Computed values

crystal	symmetry	case	functional	calculated VBM–CBM gap [eV]
Ni6Si7Ge	Pm	-	r²SCAN	0.00
ordered Sr$_{0.5}$Ca$_{0.5}$AuZn	P-3m1	(11-20)-oriented surface, thickness t = 6.8 Å	r2SCAN+SOC	0.00
CaAuInGa	C2/m	(100) surface, 10.4 Å film	r²SCAN	0.00
ordered Mg$_{0.5}$Cd$_{0.5}$IrRhAl	P-4m2	-	TASK	0.00
Nb$_{2}$PtAl$_{3}$ intermetallic	R-3m	-	HSE	0.00
NaO$_{2}$Cl	C2/c	(100)-oriented surface, thickness t = 14.5 Å	HSE12	5.11
Sr2ZnPAs	-	(100) film, about 14 Å thick (on the ordered crystal's own axes), with Sb for the outermost P	GGA-PBEsol	0.00
cesium aluminum telluride (CsAlTe$_{2}$)	I4/mcm	-	HSE	2.77